DFT results

1. monoclinic Ga$_{2}$O$_{3}$, (Ca$_{Ga}$–Ti$_{Ga}$) defect complex, charge +1, spin 1/2, on the Ga site with 6 O at a mean 2.00 Å and the Ga site with 6 O at a mean 2.00 Å, about C1 symmetry, nucleus: O with 3 Ga at 1.86 to 1.95 Å, 2.76 Å from the atom with the most spin: r2SCAN on HSE06 geometries (remark: in a test radical the isotropic part was over 25% off the all-electron value) ¹⁷O Fermi contact term -9.75 MHz, A$_{dip}$(¹⁷O) (A∥ = A$_{iso}$ + 2A_dip) -10.4 MHz